DFT results

- Li2PbHgF8 [C2/m]: r²SCAN distance between the nearest lithium and fluorine atoms 1.93 Å, distance between the nearest lead and fluorine atoms 2.03 Å, distance between the nearest mercury and fluorine atoms 2.09 Å
- Mg2TaPt3Sb3 [Cc]: r²SCAN distance between the nearest tantalum and platinum atoms 2.59 Å, distance between the nearest platinum and antimony atoms 2.70 Å, distance between the nearest magnesium and platinum atoms 2.75 Å